ZrPb3O8 (space group C222)
functional: revTPSS
remark: doubtful: it includes the strain energy of another functional's geometry
energy of mixing ΔE$_{mix}$ (reference states: PbO$_{2}$ and ZrO$_{2}$, both in space group I41/amd): 18.54 meV atom⁻¹

PbZrO$_{4}$ (space group No. 119)
functional: SevenNet-l3i5 (machine-learned potential)
remark: doubtful: the cell and its end members may not have kept one structure
energy of mixing ΔE$_{mix}$ (reference states: PbO$_{2}$ and ZrO$_{2}$, both in space group I41/amd): 27.24 meV atom⁻¹